| Crystal | Space group | Case | Method | Remark | Average electron effective mass [m_e] |
|---|---|---|---|---|---|
| CsAuTe | Cmcm | - | DFT-HSE06 | doubtful | 0.45 |
| orthorhombic AgKRbP | Ama2 | - | DFT-PBEsol | - | 0.37 |
| tetragonal Al2CuLiSe2S2 | P-4 | 2 + 2 superlattice | DFT-PBEsol | - | 0.21 |
| tetragonal GaAlBeTe4 | I-4 | 1 + 1 superlattice | DFT-PBEsol | - | 0.33 |
| CaC2-type barium dioxide | - | - | DFT-r2SCAN | - | 0.57 |
| hexagonal MgPbSeTe | P63mc | - | SG4 | doubtful | 0.31 |
| monoclinic BiBa2SbO6 | Cm | 2 + 2 superlattice | DFT-PBEsol | - | 0.25 |
| monoclinic ordered CuCNSe0.5S0.5 | Pm | 3 + 3 superlattice | DFT-r2SCAN | doubtful | 2.53 |
| monoclinic AuAgSr4O4F2 | C2/m | - | DFT-PBEsol | - | 1.06 |
| tetragonal BaCsSb | P4/nmm | - | mBJ | - | 1.14 |
| tetragonal ordered BaMo0.5W0.5O4 | I-4 | 1 + 1 superlattice | DFT-r2SCAN | doubtful | 2.28 |
| RbCsKCu3P2 | R-3m | 2 + 2 superlattice | DFT-r2SCAN | - | 0.48 |
| monoclinic ordered SrSbO2Br0.5Cl0.5 | Pm | 1 + 1 superlattice | DFT-r2SCAN | - | 1.01 |
| cubic CoNbSi | F-43m | - | DFT-r2SCAN | - | 0.23 |
| triclinic ordered MgSnSb0.5P0.5As | P1 | 2 + 2 superlattice | MS-B86bl | - | 0.09 |
| Ag2InGaO4 | P2/c | 2 + 2 superlattice | WC | - | 0.29 |
| hexagonal ZnCsP | P63/mmc | - | DFT-r2SCAN | - | 0.37 |
| tetragonal YSrO2I | I4mm | - | DFT-r2SCAN | - | 0.88 |
| LiLa2AuO2TeS | Pmm2 | 1 + 1 superlattice | vdW-DF2 | - | 0.28 |
| hexagonal YbNaSe2 | P63/mmc | - | revTPSS | - | 0.50 |
| MgZnSe2 | P-421m | 2 + 2 superlattice | DFT-PBEsol | - | 0.16 |
| hexagonal ordered K0.5Na0.5YbSe2 | P-6m2 | 1 + 1 superlattice | r2SCAN-L | - | 0.55 |
| rhombohedral CdCN2 (cadmium carbodiimide) | R-3m | - | DFT (LDA) | - | 0.70 |
| CsK2Au3As2 | R-3m | - | OFR2 | doubtful | 0.29 |